Formula	Space group	Theory	γ_surf [J/m^2]
Nd2PtO4(001) surface	I4/mmm, #139	DFT-r2SCAN	1.82